Calculated properties

Ga$_{4}$ZnCaO$_{8}$ (space group #216) by PBE0 (remark: doubtful: it includes the strain energy of another functional's geometry) => ΔE$_{mix}$ vs. Fd$\bar{3}$m ZnGa$_{2}$O$_{4}$ and Fd$\bar{3}$m CaGa$_{2}$O$_{4}$ 15.58 meV per atom